Relaxed structures from a DFT study of Ir(C2H4)2(acac) adsorbed on Ir(111) precovered with 5.0 C2H5 per nm²

They can include metastable forms and reference structures, such as a clean host or a free molecule. Learned potentials proposed many of the starting structures, and made any amorphous part.

A slab (C25H55Ir151O2), relaxed in rev-vdW-DF2 with the first 100 atoms held:
233
Lattice="13.643 0 0 -6.8215 11.8152 0 0 0 32.5" pbc="T T F"
Ir 1.364 0.788 6
Ir 4.093 0.788 6
Ir 6.821 0.788 6
Ir 9.55 0.788 6
Ir 12.279 0.788 6
Ir 0 3.151 6
Ir 2.729 3.151 6
Ir 5.457 3.151 6
Ir 8.186 3.151 6
Ir 10.914 3.151 6
Ir -1.364 5.514 6
Ir 1.364 5.514 6
Ir 4.093 5.514 6
Ir 6.822 5.514 6
Ir 9.55 5.514 6
Ir -2.729 7.877 6
Ir 0 7.877 6
Ir 2.729 7.877 6
Ir 5.457 7.877 6
Ir 8.186 7.877 6
Ir -4.093 10.24 6
Ir -1.364 10.24 6
Ir 1.364 10.24 6
Ir 4.093 10.24 6
Ir 6.822 10.24 6
Ir 0 0 8.228
Ir 2.729 0 8.228
Ir 5.457 0 8.228
Ir 8.186 0 8.228
Ir 10.914 0 8.228
Ir -1.364 2.363 8.228
Ir 1.364 2.363 8.228
Ir 4.093 2.363 8.228
Ir 6.822 2.363 8.228
Ir 9.55 2.363 8.228
Ir -2.729 4.726 8.228
Ir 0 4.726 8.228
Ir 2.729 4.726 8.228
Ir 5.457 4.726 8.228
Ir 8.186 4.726 8.228
Ir -4.093 7.089 8.228
Ir -1.364 7.089 8.228
Ir 1.364 7.089 8.228
Ir 4.093 7.089 8.228
Ir 6.821 7.089 8.228
Ir -5.457 9.452 8.228
Ir -2.729 9.452 8.228
Ir 0 9.452 8.228
Ir 2.729 9.452 8.228
Ir 5.457 9.452 8.228
Ir 0 1.575 10.456
Ir 2.729 1.575 10.456
Ir 5.457 1.575 10.456
Ir 8.186 1.575 10.456
Ir 10.914 1.575 10.456
Ir -1.364 3.938 10.456
Ir 1.364 3.938 10.456
Ir 4.093 3.938 10.456
Ir 6.822 3.938 10.456
Ir 9.55 3.938 10.456
Ir -2.729 6.301 10.456
Ir 0 6.301 10.456
Ir 2.729 6.301 10.456
Ir 5.457 6.301 10.456
Ir 8.186 6.301 10.456
Ir -4.093 8.665 10.456
Ir -1.364 8.665 10.456
Ir 1.364 8.665 10.456
Ir 4.093 8.665 10.456
Ir 6.821 8.665 10.456
Ir -5.457 11.027 10.456
Ir -2.729 11.027 10.456
Ir 0 11.027 10.456
Ir 2.729 11.027 10.456
Ir 5.457 11.027 10.456
Ir 1.364 0.788 12.684
Ir 4.093 0.788 12.684
Ir 6.821 0.788 12.684
Ir 9.55 0.788 12.684
Ir 12.279 0.788 12.684
Ir 0 3.151 12.684
Ir 2.729 3.151 12.684
Ir 5.457 3.151 12.684
Ir 8.186 3.151 12.684
Ir 10.914 3.151 12.684
Ir -1.364 5.514 12.684
Ir 1.364 5.514 12.684
Ir 4.093 5.514 12.684
Ir 6.822 5.514 12.684
Ir 9.55 5.514 12.684
Ir -2.729 7.877 12.684
Ir 0 7.877 12.684
Ir 2.729 7.877 12.684
Ir 5.457 7.877 12.684
Ir 8.186 7.877 12.684
Ir -4.093 10.24 12.684
Ir -1.364 10.24 12.684
Ir 1.364 10.24 12.684
Ir 4.093 10.24 12.684
Ir 6.822 10.24 12.684
Ir -0.004 0.011 14.906
Ir 2.729 0 14.889
Ir 5.46 0.014 14.907
Ir -1.354 2.355 14.908
Ir 1.358 2.36 14.909
Ir 4.107 2.364 14.911
Ir 6.809 2.371 14.93
Ir 9.552 2.361 14.893
Ir -2.729 4.739 14.911
Ir 0.002 4.727 14.888
Ir 2.735 4.736 14.913
Ir 5.467 4.72 14.909
Ir 8.175 4.719 14.908
Ir -4.082 7.084 14.9
Ir -1.376 7.095 14.926
Ir 1.372 7.083 14.905
Ir 4.083 7.083 14.912
Ir 6.819 7.101 14.911
Ir -2.714 9.441 14.9
Ir -0.007 9.443 14.908
Ir 5.471 9.445 14.911
Ir 8.176 9.446 14.913
Ir 2.732 9.463 14.908
Ir 1.373 11.812 14.9
Ir 4.086 11.803 14.906
Ir 8.192 6.307 17.048
Ir 0.01 11.036 17.043
Ir 2.723 1.578 17.066
Ir 8.197 1.574 17.063
Ir 10.912 1.571 17.067
Ir -1.353 3.936 17.064
Ir 1.364 3.947 17.068
Ir 4.098 3.94 17.072
Ir 9.559 3.917 17.057
Ir -0.005 6.291 17.063
Ir 5.447 6.299 17.067
Ir -4.096 8.661 17.056
Ir 1.366 8.661 17.052
Ir 4.102 8.673 17.062
Ir -5.454 11.035 17.063
Ir -2.752 11.03 17.051
Ir 5.458 11.026 17.069
Ir 0.004 1.572 17.249
Ir 5.436 1.559 17.235
Ir 6.849 3.956 17.243
Ir -2.731 6.276 17.236
Ir 2.719 6.304 17.241
Ir -1.357 8.694 17.208
Ir 6.828 8.653 17.247
Ir 2.721 11.03 17.236
C 5.448 1.245 19.346
C -1.305 9.014 19.319
C 0.039 1.693 19.378
C 7.04 4.175 19.36
C -2.881 6.121 19.357
C 2.526 6.493 19.356
C 7.03 8.526 19.369
C 2.502 10.97 19.361
H 5.657 0.177 19.525
H -2.757 10.649 19.492
H 0.716 2.528 19.624
H 9.172 3.763 19.647
H 7.129 5.255 19.568
H 9.78 5.678 19.58
H 1.468 6.731 19.55
H 3.112 7.381 19.64
H 7.811 7.773 19.572
H -3.483 9.034 19.628
H -0.444 9.663 19.552
H 2.531 9.903 19.64
H 1.484 11.333 19.587
H 3.292 1.177 19.702
H 6.322 1.796 19.709
H -0.977 1.998 19.675
H -1.745 4.287 19.722
H -2.916 7.151 19.726
H 7.434 9.499 19.687
H 1.45 0.082 19.834
H 6.069 3.853 19.77
H -1.094 8.03 19.765
H 10.34 1.015 19.89
H 8.149 2.344 19.86
H 2.341 4.399 19.927
H -0.783 5.77 19.871
H 5.397 7.176 19.883
H 4.953 8.898 19.939
C -2.578 9.621 19.871
H 4.029 2.756 20.023
C 8.188 3.433 20.029
H 4.008 5.021 19.976
H 4.553 11.389 19.954
H 6.568 11.426 19.952
C 0.449 0.438 20.129
C 4.198 1.673 20.095
C -1.782 5.34 20.059
C 5.767 8.182 20.142
C 3.536 11.758 20.147
C 2.954 5.283 20.166
H -2.552 9.698 20.992
H 8.182 3.61 21.123
H 0.471 0.634 21.218
H 4.275 1.407 21.168
H -1.948 5.333 21.154
H 5.966 8.196 21.231
H 3.353 11.669 21.237
H 2.851 5.482 21.25
H 0.533 6.767 21.856
H 1.9 7.929 21.941
H 6.462 1.38 22.103
H -3.401 7.209 22.095
H 8.101 0.66 22.226
H 1.437 10.174 22.23
H -4.069 11.643 22.309
C 0.992 7.574 22.444
H 8.687 8.149 22.369
C 0.402 10.014 22.53
H -5.283 10.279 22.515
C 7.105 0.704 22.684
C -0.007 8.677 22.66
C -3.974 7.864 22.759
C -0.361 11.164 22.783
C -4.409 10.799 22.918
O -1.186 8.271 22.981
O -1.604 11.19 23.125
Ir -2.774 9.518 23.307
H 1.272 7.147 23.42
H 7.197 1.133 23.695
C -3.73 7.837 24.154
C -4.138 10.78 24.307
H -2.972 7.158 24.556
H -3.588 11.611 24.762
H -4.526 8.096 24.857
H -4.803 10.248 24.991

A slab (C25H55Ir151O2), relaxed in rev-vdW-DF2 with the first 100 atoms held:
233
Lattice="13.643 0 0 -6.8215 11.8152 0 0 0 32.5" pbc="T T F"
Ir 1.364 0.788 6
Ir 4.093 0.788 6
Ir 6.821 0.788 6
Ir 9.55 0.788 6
Ir 12.279 0.788 6
Ir 0 3.151 6
Ir 2.729 3.151 6
Ir 5.457 3.151 6
Ir 8.186 3.151 6
Ir 10.914 3.151 6
Ir -1.364 5.514 6
Ir 1.364 5.514 6
Ir 4.093 5.514 6
Ir 6.822 5.514 6
Ir 9.55 5.514 6
Ir -2.729 7.877 6
Ir 0 7.877 6
Ir 2.729 7.877 6
Ir 5.457 7.877 6
Ir 8.186 7.877 6
Ir -4.093 10.24 6
Ir -1.364 10.24 6
Ir 1.364 10.24 6
Ir 4.093 10.24 6
Ir 6.822 10.24 6
Ir 0 0 8.228
Ir 2.729 0 8.228
Ir 5.457 0 8.228
Ir 8.186 0 8.228
Ir 10.914 0 8.228
Ir -1.364 2.363 8.228
Ir 1.364 2.363 8.228
Ir 4.093 2.363 8.228
Ir 6.822 2.363 8.228
Ir 9.55 2.363 8.228
Ir -2.729 4.726 8.228
Ir 0 4.726 8.228
Ir 2.729 4.726 8.228
Ir 5.457 4.726 8.228
Ir 8.186 4.726 8.228
Ir -4.093 7.089 8.228
Ir -1.364 7.089 8.228
Ir 1.364 7.089 8.228
Ir 4.093 7.089 8.228
Ir 6.821 7.089 8.228
Ir -5.457 9.452 8.228
Ir -2.729 9.452 8.228
Ir 0 9.452 8.228
Ir 2.729 9.452 8.228
Ir 5.457 9.452 8.228
Ir 0 1.575 10.456
Ir 2.729 1.575 10.456
Ir 5.457 1.575 10.456
Ir 8.186 1.575 10.456
Ir 10.914 1.575 10.456
Ir -1.364 3.938 10.456
Ir 1.364 3.938 10.456
Ir 4.093 3.938 10.456
Ir 6.822 3.938 10.456
Ir 9.55 3.938 10.456
Ir -2.729 6.301 10.456
Ir 0 6.301 10.456
Ir 2.729 6.301 10.456
Ir 5.457 6.301 10.456
Ir 8.186 6.301 10.456
Ir -4.093 8.665 10.456
Ir -1.364 8.665 10.456
Ir 1.364 8.665 10.456
Ir 4.093 8.665 10.456
Ir 6.821 8.665 10.456
Ir -5.457 11.027 10.456
Ir -2.729 11.027 10.456
Ir 0 11.027 10.456
Ir 2.729 11.027 10.456
Ir 5.457 11.027 10.456
Ir 1.364 0.788 12.684
Ir 4.093 0.788 12.684
Ir 6.821 0.788 12.684
Ir 9.55 0.788 12.684
Ir 12.279 0.788 12.684
Ir 0 3.151 12.684
Ir 2.729 3.151 12.684
Ir 5.457 3.151 12.684
Ir 8.186 3.151 12.684
Ir 10.914 3.151 12.684
Ir -1.364 5.514 12.684
Ir 1.364 5.514 12.684
Ir 4.093 5.514 12.684
Ir 6.822 5.514 12.684
Ir 9.55 5.514 12.684
Ir -2.729 7.877 12.684
Ir 0 7.877 12.684
Ir 2.729 7.877 12.684
Ir 5.457 7.877 12.684
Ir 8.186 7.877 12.684
Ir -4.093 10.24 12.684
Ir -1.364 10.24 12.684
Ir 1.364 10.24 12.684
Ir 4.093 10.24 12.684
Ir 6.822 10.24 12.684
Ir -0.004 0.012 14.905
Ir 2.728 0.001 14.889
Ir 5.46 0.014 14.907
Ir -1.354 2.356 14.908
Ir 1.358 2.361 14.909
Ir 4.107 2.364 14.912
Ir 6.809 2.372 14.93
Ir 9.552 2.362 14.893
Ir -2.729 4.739 14.911
Ir 0.002 4.727 14.888
Ir 2.735 4.737 14.913
Ir 5.467 4.72 14.909
Ir 8.175 4.719 14.908
Ir -4.082 7.084 14.899
Ir -1.376 7.095 14.926
Ir 1.372 7.084 14.905
Ir 4.083 7.083 14.912
Ir 6.819 7.102 14.911
Ir -2.714 9.441 14.9
Ir -0.008 9.443 14.909
Ir 5.471 9.446 14.911
Ir 8.176 9.446 14.913
Ir 2.732 9.463 14.908
Ir 1.373 11.812 14.9
Ir 4.085 11.804 14.906
Ir 8.192 6.308 17.048
Ir 0.01 11.037 17.043
Ir 2.723 1.579 17.066
Ir 8.196 1.575 17.063
Ir 10.912 1.572 17.067
Ir -1.353 3.937 17.065
Ir 1.364 3.948 17.068
Ir 4.098 3.941 17.073
Ir 9.559 3.918 17.057
Ir -0.005 6.292 17.063
Ir 5.447 6.3 17.067
Ir -4.096 8.661 17.055
Ir 1.366 8.662 17.052
Ir 4.101 8.674 17.062
Ir -5.454 11.036 17.062
Ir -2.753 11.03 17.052
Ir 5.458 11.026 17.069
Ir 0.003 1.573 17.248
Ir 5.436 1.56 17.235
Ir 6.848 3.957 17.242
Ir -2.731 6.277 17.236
Ir 2.719 6.305 17.241
Ir -1.358 8.696 17.21
Ir 6.828 8.654 17.247
Ir 2.721 11.032 17.237
C 5.447 1.251 19.347
C -1.307 9.03 19.319
C 0.038 1.694 19.377
C 7.038 4.182 19.358
C -2.881 6.131 19.358
C 2.527 6.499 19.356
C 7.028 8.531 19.369
C 2.501 10.98 19.361
H 5.659 0.186 19.53
H 1.467 6.732 19.549
H -0.442 9.674 19.549
H -2.76 10.667 19.459
H 0.721 2.524 19.624
H 9.172 3.771 19.639
H 7.125 5.262 19.565
H 9.782 5.686 19.582
H 3.108 7.392 19.636
H 7.802 7.771 19.574
H -3.482 9.054 19.643
H 2.541 9.915 19.645
H 1.479 11.333 19.585
H 3.289 1.181 19.696
H 6.318 1.806 19.71
H -0.976 2.006 19.673
H -1.737 4.303 19.728
H -2.92 7.163 19.723
H 7.44 9.501 19.685
H 1.443 0.08 19.839
H 6.07 3.858 19.769
H -1.103 8.048 19.773
H 10.322 1.038 19.878
H 8.15 2.354 19.864
H 2.351 4.407 19.938
H -0.782 5.79 19.875
H 5.385 7.195 19.887
H 4.953 8.921 19.936
C -2.576 9.649 19.865
H 6.558 11.426 19.943
H 4.023 2.761 20.018
C 8.19 3.444 20.027
H 4.015 5.037 19.983
H 4.545 11.42 19.961
C 0.439 0.437 20.127
C 4.193 1.678 20.092
C -1.78 5.356 20.063
C 5.762 8.199 20.142
C 3.524 11.783 20.146
C 2.961 5.295 20.172
H -2.542 9.761 20.983
H 8.189 3.627 21.119
H 0.454 0.63 21.217
H 4.267 1.412 21.165
H -1.947 5.351 21.158
H 5.961 8.216 21.232
H 3.337 11.704 21.236
H 2.857 5.502 21.255
H 0.575 6.934 21.814
H 1.934 8.104 21.915
H 6.432 1.531 22.136
H -3.331 7.299 22.112
H 8.078 0.826 22.235
H 1.445 10.343 22.228
H -4.106 11.717 22.317
C 1.03 7.735 22.414
H 8.738 8.216 22.362
C 0.413 10.167 22.527
C 0.021 8.824 22.648
H -5.291 10.335 22.562
C 7.086 0.853 22.701
C -3.923 7.949 22.765
C -0.365 11.305 22.785
C -4.418 10.874 22.941
O -1.151 8.401 22.974
O -1.61 11.313 23.122
Ir -2.754 9.625 23.311
H 1.314 7.293 23.383
H 7.182 1.267 23.717
C -3.693 7.936 24.162
C -4.12 10.875 24.325
H -2.93 7.271 24.578
H -3.575 11.718 24.759
H -4.499 8.189 24.854
H -4.762 10.339 25.028

A slab (C25H55Ir151O2), relaxed in rev-vdW-DF2 with the first 100 atoms held:
233
Lattice="13.643 0 0 -6.8215 11.8152 0 0 0 32.5" pbc="T T F"
Ir 1.364 0.788 6
Ir 4.093 0.788 6
Ir 6.821 0.788 6
Ir 9.55 0.788 6
Ir 12.279 0.788 6
Ir 0 3.151 6
Ir 2.729 3.151 6
Ir 5.457 3.151 6
Ir 8.186 3.151 6
Ir 10.914 3.151 6
Ir -1.364 5.514 6
Ir 1.364 5.514 6
Ir 4.093 5.514 6
Ir 6.822 5.514 6
Ir 9.55 5.514 6
Ir -2.729 7.877 6
Ir 0 7.877 6
Ir 2.729 7.877 6
Ir 5.457 7.877 6
Ir 8.186 7.877 6
Ir -4.093 10.24 6
Ir -1.364 10.24 6
Ir 1.364 10.24 6
Ir 4.093 10.24 6
Ir 6.822 10.24 6
Ir 0 0 8.228
Ir 2.729 0 8.228
Ir 5.457 0 8.228
Ir 8.186 0 8.228
Ir 10.914 0 8.228
Ir -1.364 2.363 8.228
Ir 1.364 2.363 8.228
Ir 4.093 2.363 8.228
Ir 6.822 2.363 8.228
Ir 9.55 2.363 8.228
Ir -2.729 4.726 8.228
Ir 0 4.726 8.228
Ir 2.729 4.726 8.228
Ir 5.457 4.726 8.228
Ir 8.186 4.726 8.228
Ir -4.093 7.089 8.228
Ir -1.364 7.089 8.228
Ir 1.364 7.089 8.228
Ir 4.093 7.089 8.228
Ir 6.821 7.089 8.228
Ir -5.457 9.452 8.228
Ir -2.729 9.452 8.228
Ir 0 9.452 8.228
Ir 2.729 9.452 8.228
Ir 5.457 9.452 8.228
Ir 0 1.575 10.456
Ir 2.729 1.575 10.456
Ir 5.457 1.575 10.456
Ir 8.186 1.575 10.456
Ir 10.914 1.575 10.456
Ir -1.364 3.938 10.456
Ir 1.364 3.938 10.456
Ir 4.093 3.938 10.456
Ir 6.822 3.938 10.456
Ir 9.55 3.938 10.456
Ir -2.729 6.301 10.456
Ir 0 6.301 10.456
Ir 2.729 6.301 10.456
Ir 5.457 6.301 10.456
Ir 8.186 6.301 10.456
Ir -4.093 8.665 10.456
Ir -1.364 8.665 10.456
Ir 1.364 8.665 10.456
Ir 4.093 8.665 10.456
Ir 6.821 8.665 10.456
Ir -5.457 11.027 10.456
Ir -2.729 11.027 10.456
Ir 0 11.027 10.456
Ir 2.729 11.027 10.456
Ir 5.457 11.027 10.456
Ir 1.364 0.788 12.684
Ir 4.093 0.788 12.684
Ir 6.821 0.788 12.684
Ir 9.55 0.788 12.684
Ir 12.279 0.788 12.684
Ir 0 3.151 12.684
Ir 2.729 3.151 12.684
Ir 5.457 3.151 12.684
Ir 8.186 3.151 12.684
Ir 10.914 3.151 12.684
Ir -1.364 5.514 12.684
Ir 1.364 5.514 12.684
Ir 4.093 5.514 12.684
Ir 6.822 5.514 12.684
Ir 9.55 5.514 12.684
Ir -2.729 7.877 12.684
Ir 0 7.877 12.684
Ir 2.729 7.877 12.684
Ir 5.457 7.877 12.684
Ir 8.186 7.877 12.684
Ir -4.093 10.24 12.684
Ir -1.364 10.24 12.684
Ir 1.364 10.24 12.684
Ir 4.093 10.24 12.684
Ir 6.822 10.24 12.684
Ir 0.018 0.005 14.935
Ir 2.707 0.005 14.925
Ir -1.355 2.349 14.901
Ir 1.367 2.338 14.918
Ir 4.083 2.351 14.896
Ir 6.838 2.358 14.91
Ir 9.545 2.357 14.891
Ir 0.003 4.737 14.856
Ir 2.727 4.745 14.891
Ir 5.453 4.731 14.9
Ir 8.178 4.724 14.921
Ir 10.908 4.729 14.894
Ir -1.371 7.095 14.896
Ir 1.376 7.112 14.929
Ir 4.075 7.095 14.905
Ir 6.827 7.101 14.913
Ir 9.543 7.085 14.915
Ir -2.736 9.459 14.886
Ir 0.021 9.467 14.925
Ir 2.714 9.464 14.923
Ir 5.466 9.452 14.906
Ir 8.171 9.466 14.933
Ir -1.35 11.805 14.899
Ir 4.08 11.802 14.907
Ir 8.192 0.005 14.958
Ir 5.456 1.565 17.024
Ir 10.932 1.561 17.037
Ir 4.112 3.946 17.038
Ir 9.575 3.921 17.045
Ir -1.354 3.976 17.022
Ir 1.328 3.968 17.012
Ir 5.448 6.298 17.042
Ir -1.387 8.667 17.043
Ir 6.786 3.966 17.148
Ir -0.015 6.293 17.05
Ir 8.224 6.302 17.142
Ir -4.094 8.679 17.064
Ir 4.078 8.662 17.052
Ir -2.753 11.023 17.054
Ir 5.464 11.029 17.059
Ir -0.04 1.632 17.224
Ir 2.768 1.604 17.186
Ir 8.214 1.649 17.249
Ir -2.733 6.303 17.164
Ir 6.789 8.635 17.187
Ir 1.342 8.667 17.203
Ir 2.772 11.023 17.208
Ir -0.053 11.051 17.197
Ir 2.702 6.254 17.269
Ir -5.447 11.024 17.287
H 3.779 3.384 18.999
C 3.12 2.459 19.105
O 9.42 3.608 19.055
C 8.306 2.717 19.225
C 6.975 3.456 19.207
H -4.272 8.452 19.232
C -0.438 11.501 19.236
H 6.138 0.762 19.278
C -0.187 2.203 19.29
H -0.097 3.299 19.325
C 6.668 8.402 19.279
C 1.194 8.651 19.314
C 3.048 11.287 19.297
H 10.17 0.52 19.358
H 6.184 2.718 19.403
H 2.148 2.892 19.36
C 2.906 5.938 19.392
H 5.606 6.524 19.395
H -2.481 10.824 19.434
C -5.584 11.27 19.43
H 1.646 0.46 19.483
H 3.899 5.489 19.476
H 0.31 6.669 19.508
H 4.579 7.956 19.535
Ir 9.615 5.701 19.591
H -0.835 7.986 19.563
H 7.624 7.979 19.59
H 0.963 9.664 19.641
H 6.976 11.365 19.593
H 11.322 2.202 19.678
H -1.549 4.58 19.709
H -2.558 8.019 19.682
H 2.195 8.422 19.687
H 6.582 9.416 19.673
H 5.014 10.443 19.711
H 2.05 11.219 19.733
H 0.717 1.81 19.767
H 1.049 4.782 19.809
H 3.013 6.958 19.763
C 5.558 7.551 19.812
C -3.608 7.776 19.801
H 0.517 11.406 19.761
C 0.175 7.697 19.878
C -1.515 10.742 19.97
C 12.252 1.793 20.105
H -1.287 9.679 20.07
C 4 10.468 20.137
H 12.161 0.705 20.181
C 6.83 4.501 20.227
H 4.761 1.575 20.26
C 3.674 1.704 20.307
C 1.942 5.177 20.315
H 3.663 9.435 20.267
H 3.234 0.711 20.419
C -2.104 5.248 20.371
O 7.648 5.425 20.452
H -3.914 10.285 20.495
C 8.476 2.019 20.575
C -4.983 10.493 20.593
H 7.69 1.273 20.737
H 9.45 1.537 20.697
H 4.749 4.146 20.697
H -1.551 6.141 20.664
H 2.439 4.322 20.798
H -5.485 9.548 20.812
H 5.6 7.461 20.916
C -4.051 7.245 21.032
H 0.201 7.672 20.988
H -1.669 11.152 20.987
H 12.344 2.193 21.134
H 1.584 5.828 21.126
H 3.448 2.264 21.233
H 10.357 3.638 21.213
C 5.69 4.389 21.202
H 4.076 10.909 21.15
C 10.563 4.704 21.259
H 8.38 2.78 21.37
H 8.563 7.379 21.375
H -5.104 11.122 21.497
H 5.582 5.307 21.79
H -3.321 7.118 21.837
H 5.912 3.547 21.882
H 10.372 5.162 22.231

A slab (C25H55Ir151O2), relaxed in rev-vdW-DF2 with the first 100 atoms held:
233
Lattice="13.643 0 0 -6.8215 11.8152 0 0 0 32.5" pbc="T T F"
Ir 1.364 0.788 6
Ir 4.093 0.788 6
Ir 6.821 0.788 6
Ir 9.55 0.788 6
Ir 12.279 0.788 6
Ir 0 3.151 6
Ir 2.729 3.151 6
Ir 5.457 3.151 6
Ir 8.186 3.151 6
Ir 10.914 3.151 6
Ir -1.364 5.514 6
Ir 1.364 5.514 6
Ir 4.093 5.514 6
Ir 6.822 5.514 6
Ir 9.55 5.514 6
Ir -2.729 7.877 6
Ir 0 7.877 6
Ir 2.729 7.877 6
Ir 5.457 7.877 6
Ir 8.186 7.877 6
Ir -4.093 10.24 6
Ir -1.364 10.24 6
Ir 1.364 10.24 6
Ir 4.093 10.24 6
Ir 6.822 10.24 6
Ir 0 0 8.228
Ir 2.729 0 8.228
Ir 5.457 0 8.228
Ir 8.186 0 8.228
Ir 10.914 0 8.228
Ir -1.364 2.363 8.228
Ir 1.364 2.363 8.228
Ir 4.093 2.363 8.228
Ir 6.822 2.363 8.228
Ir 9.55 2.363 8.228
Ir -2.729 4.726 8.228
Ir 0 4.726 8.228
Ir 2.729 4.726 8.228
Ir 5.457 4.726 8.228
Ir 8.186 4.726 8.228
Ir -4.093 7.089 8.228
Ir -1.364 7.089 8.228
Ir 1.364 7.089 8.228
Ir 4.093 7.089 8.228
Ir 6.821 7.089 8.228
Ir -5.457 9.452 8.228
Ir -2.729 9.452 8.228
Ir 0 9.452 8.228
Ir 2.729 9.452 8.228
Ir 5.457 9.452 8.228
Ir 0 1.575 10.456
Ir 2.729 1.575 10.456
Ir 5.457 1.575 10.456
Ir 8.186 1.575 10.456
Ir 10.914 1.575 10.456
Ir -1.364 3.938 10.456
Ir 1.364 3.938 10.456
Ir 4.093 3.938 10.456
Ir 6.822 3.938 10.456
Ir 9.55 3.938 10.456
Ir -2.729 6.301 10.456
Ir 0 6.301 10.456
Ir 2.729 6.301 10.456
Ir 5.457 6.301 10.456
Ir 8.186 6.301 10.456
Ir -4.093 8.665 10.456
Ir -1.364 8.665 10.456
Ir 1.364 8.665 10.456
Ir 4.093 8.665 10.456
Ir 6.821 8.665 10.456
Ir -5.457 11.027 10.456
Ir -2.729 11.027 10.456
Ir 0 11.027 10.456
Ir 2.729 11.027 10.456
Ir 5.457 11.027 10.456
Ir 1.364 0.788 12.684
Ir 4.093 0.788 12.684
Ir 6.821 0.788 12.684
Ir 9.55 0.788 12.684
Ir 12.279 0.788 12.684
Ir 0 3.151 12.684
Ir 2.729 3.151 12.684
Ir 5.457 3.151 12.684
Ir 8.186 3.151 12.684
Ir 10.914 3.151 12.684
Ir -1.364 5.514 12.684
Ir 1.364 5.514 12.684
Ir 4.093 5.514 12.684
Ir 6.822 5.514 12.684
Ir 9.55 5.514 12.684
Ir -2.729 7.877 12.684
Ir 0 7.877 12.684
Ir 2.729 7.877 12.684
Ir 5.457 7.877 12.684
Ir 8.186 7.877 12.684
Ir -4.093 10.24 12.684
Ir -1.364 10.24 12.684
Ir 1.364 10.24 12.684
Ir 4.093 10.24 12.684
Ir 6.822 10.24 12.684
Ir -0.002 0.01 14.908
Ir 2.729 0 14.888
Ir 5.462 0.015 14.906
Ir -1.354 2.355 14.909
Ir 1.358 2.359 14.909
Ir 4.107 2.364 14.911
Ir 6.809 2.371 14.93
Ir 9.552 2.36 14.893
Ir -2.729 4.738 14.912
Ir 0.002 4.726 14.888
Ir 2.735 4.737 14.914
Ir 5.467 4.72 14.909
Ir 8.175 4.719 14.907
Ir -4.081 7.084 14.899
Ir -1.375 7.098 14.928
Ir 1.371 7.084 14.904
Ir 4.082 7.083 14.911
Ir 6.82 7.1 14.909
Ir -2.714 9.441 14.901
Ir -0.009 9.443 14.91
Ir 5.47 9.446 14.91
Ir 8.178 9.446 14.912
Ir 2.732 9.463 14.907
Ir 1.372 11.811 14.902
Ir 4.086 11.803 14.906
Ir 8.193 6.306 17.047
Ir 1.366 8.661 17.049
Ir 0.007 11.037 17.044
Ir 2.725 1.575 17.064
Ir 8.196 1.575 17.064
Ir 10.913 1.571 17.068
Ir -1.352 3.933 17.065
Ir 1.363 3.945 17.067
Ir 4.098 3.939 17.073
Ir 9.558 3.914 17.057
Ir -0.005 6.29 17.061
Ir 5.445 6.296 17.066
Ir -4.088 8.664 17.059
Ir 4.099 8.675 17.062
Ir -5.451 11.033 17.065
Ir -2.75 11.025 17.052
Ir 5.457 11.025 17.07
Ir 5.435 1.561 17.236
Ir 6.85 3.958 17.244
Ir -2.728 6.275 17.23
Ir 2.714 6.306 17.242
Ir -1.361 8.696 17.23
Ir 6.832 8.652 17.224
Ir 2.721 11.029 17.238
Ir 0.005 1.568 17.251
C 5.444 1.254 19.348
C -2.881 6.102 19.346
C 7.005 8.485 19.34
C -1.209 8.96 19.346
C 0.064 1.675 19.381
C 7.025 4.192 19.362
C 2.48 6.481 19.357
C 2.494 10.973 19.361
H 5.691 0.196 19.524
H 1.441 6.804 19.541
H 7.838 7.792 19.547
H -0.316 9.578 19.542
H 0.754 2.499 19.622
H 7.119 5.272 19.568
H 9.766 5.686 19.556
H 2.49 9.905 19.64
H 1.488 11.368 19.582
H 3.291 1.092 19.699
H 6.291 1.836 19.722
H -0.945 1.992 19.69
H 9.149 3.773 19.689
H -1.787 4.239 19.694
H 5.437 7.016 19.73
H -2.89 7.13 19.72
H 3.135 7.305 19.675
H 7.32 9.478 19.694
H -2.627 10.599 19.654
H 1.446 0.025 19.792
H 6.044 3.882 19.756
H 2.141 4.379 19.833
H -0.993 7.959 19.75
H 10.405 0.98 19.876
H 8.12 2.356 19.887
H -0.802 5.701 19.905
H 4.91 8.711 19.915
H -3.344 9.004 19.872
H 3.954 2.705 20.008
H 3.832 4.907 20.016
C -2.418 9.582 20.031
H 4.548 11.307 19.994
H 6.556 11.421 19.978
C 0.467 0.412 20.122
C 4.172 1.631 20.089
C 8.158 3.446 20.053
C 2.783 5.22 20.144
C -1.813 5.285 20.054
C 5.759 8.02 20.063
C 3.545 11.728 20.156
H 8.129 3.626 21.146
H -2.013 5.255 21.143
H -2.248 9.663 21.123
H 0.538 0.612 21.209
H 4.261 1.378 21.164
H 2.612 5.393 21.223
H 5.974 7.957 21.15
H 3.326 11.673 21.24
H 8.809 6.104 21.748
H -3.932 7.698 21.915
H 5.461 3.743 22.071
H -4.831 9.67 22.102
C 9.102 6.932 22.403
H 7.08 10.189 22.44
H 3.131 9.319 22.713
C 7.965 9.65 22.794
H 3.964 3.887 23.041
C 5.041 4.089 23.028
C 5.359 5.547 23.207
O 6.617 5.82 23.172
H 3.307 6.075 23.359
C 4.319 6.475 23.377
Ir 7.39 7.701 23.366
C 4.436 7.861 23.555
O 5.537 8.525 23.638
C 3.195 8.708 23.629
H 2.283 8.107 23.716
H 5.531 3.508 23.823
C 9.207 6.721 23.8
H 8.987 5.733 24.216
C -5.472 9.483 24.186
H -3.747 7.321 24.4
H 3.268 9.403 24.477
H -4.458 9.375 24.582
H 7.451 9.905 24.894
